{"compound": "monoclinic ZrO2", "space_group": "P2_1/c", "system": "fluorine substitutional on oxygen, charge 0, spin 1/2, on the O site with 3 Zr at a mean 2.09 Å, about C1 symmetry, nucleus: Zr with 7 O at 2.06 to 2.25 Å, 3.41 Å from the atom with the most spin", "method": "DD-PBE0 on HSE06 geometries", "remark": "hardly checked against measurements for such a metal; the orbital term is left out, and may be large; the isotropic part lacks core polarization", "axial ⁹¹Zr hyperfine coupling b (A∥ = a + 2b) [MHz]": 1.20}